Within r2SCAN, RhF4 (Fdd2) is found to have an average self-force constant of Rh of 667 N/m and an average self-force constant of F of 166 N/m.

Pd(SeO3)2 (P21/c) (at 600 K) was studied in r2SCAN, where its frequency ω at which the normalized cumulative κ_L of 100 nm grains reaches 50% equals 65 1/cm and its frequency ω at which the normalized cumulative κ_L of 100 nm grains reaches 90% equals 184 1/cm.